DFT results

Crystal	Symmetry	Case	Method	Remark	(11-20) out-of-plane strain [%]
wurtzite CdTe	-	biaxial ε$_{∥}$ = +2%, (11-20) plane	PBEsol	-	-1.895
trigonal ordered In$_{0.5}$Ga$_{0.5}$As	P3m1, #156	biaxial ε$_{∥}$ = +0.75%, (11-20) plane	r2SCAN	-	-0.457
wurtzite GaN	-	biaxial ε$_{∥}$ = -1.5%, (11-20) plane	PBEsol	doubtful	1.037
trigonal Sn$_{2}$Cu$_{2}$CeLa	P-3m1, #164	biaxial ε$_{∥}$ = +1.5%, (11-20) plane	PBE	-	-0.952
rhombohedral Sn$_{3}$Hf$_{3}$N$_{8}$	R-3m, #166	biaxial ε$_{∥}$ = -2%, (11-20) plane	PBEsol	-	1.454
rhombohedral ordered Ge$_{0.5}$Si$_{0.5}$C	R3m, #160	biaxial ε$_{∥}$ = -1%, (11-20) plane	PBEsol	-	0.354
rhombohedral HgCdCe$_{2}$O$_{6}$	R32, #155	biaxial ε$_{∥}$ = +2.4%, (11-20) plane	PBEsol	-	-2.697
Sn3Ge3Si2	P3m1	-1% biaxial strain in the (11-20) plane	PBEsol	-	0.688
RuCo2Si6	P-3m1	+2% biaxial strain in the (11-20) plane	PBEsol	-	-2.212
trigonal ordered ZnSe$_{0.5}$Te$_{0.5}$	P3m1, #156	biaxial ε$_{∥}$ = -1.5%, (11-20) plane	PBEsol	-	1.310
rhombohedral CoRh	R-3m, #166	biaxial ε$_{∥}$ = +1.2%, (11-20) plane	PBE	-	-0.695
trigonal CuCoSbP	P3m1, #156	biaxial ε$_{∥}$ = +1%, (11-20) plane	PBE	-	-1.057
hcp Ni	P63/mmc	-0.8% biaxial strain in the (11-20) plane	PBEsol	-	0.754
rhombohedral GeSi$_{2}$N$_{4}$	R3m, #160	biaxial ε$_{∥}$ = +3.6%, (11-20) plane	LDA	-	-1.097
hexagonal Al$_{3}$Ti$_{2}$C$_{4}$	P6$_{3}$/mmc, #194	biaxial ε$_{∥}$ = -0.5%, (11-20) plane	PBE	-	0.283
S	P3121	+2.4% biaxial strain in the (11-20) plane	PBE+D3(BJ)	-	-2.715
trigonal In$_{2}$BSb$_{3}$	P-3m1, #164	biaxial ε$_{∥}$ = +2%, (11-20) plane	r2SCAN	-	-1.314
trigonal WTaSSe$_{3}$	P3m1, #156	biaxial ε$_{∥}$ = -1.2%, (11-20) plane	rVV10	-	0.542
trigonal Al$_{2}$Ga$_{3}$InAs$_{6}$	P3m1, #156	biaxial ε$_{∥}$ = +1%, (11-20) plane	r2SCAN	-	-0.556
rhombohedral Y$_{2}$O$_{3}$	R-3c, #167	biaxial ε$_{∥}$ = -2.4%, (11-20) plane	PBE	-	1.948
trigonal Cd$_{2}$Hg$_{2}$S$_{3}$Se	P3m1, #156	biaxial ε$_{∥}$ = -0.5%, (11-20) plane	r2SCAN	-	0.585
rhombohedral ordered Hg$_{0.5}$Zn$_{0.5}$Te	R3m, #160	biaxial ε$_{∥}$ = +2.4%, (11-20) plane	PBE	-	-1.757
trigonal ordered Sc$_{0.5}$Ga$_{0.5}$N	P3m1, #156	biaxial ε$_{∥}$ = +1.5%, (11-20) plane	PBEsol	-	-1.279
hexagonal Al$_{3}$Ni$_{2}$Y	P6/mmm, #191	biaxial ε$_{∥}$ = -3%, (11-20) plane	PBEsol	-	2.338
trigonal AlB$_{3}$N$_{4}$	P3m1, #156	biaxial ε$_{∥}$ = -1%, (11-20) plane	PBE	-	0.380
Mg6AlSn	P-6m2	+0.75% biaxial strain in the (11-20) plane	PBE	-	-0.556
rhombohedral AlScO$_{3}$	R32, #155	biaxial ε$_{∥}$ = +1.5%, (11-20) plane	PBEsol	-	-1.154
hexagonal FeBC	P6$_{3}$mc, #186	biaxial ε$_{∥}$ = +0.5%, (11-20) plane	PBE	-	-0.129
trigonal Ga$_{3}$NPAs	P3m1, #156	biaxial ε$_{∥}$ = -2.4%, (11-20) plane	PBE	-	1.919
In2PAs	R3m	-2.4% biaxial strain in the (11-20) plane	PBE	-	1.760
HfZr3Mo2N6	P-3m1	+0.5% biaxial strain in the (11-20) plane	PBEsol	-	-0.378
trigonal ZnCu$_{5}$	P-3m1, #164	biaxial ε$_{∥}$ = +1.2%, (11-20) plane	PBEsol	-	-1.111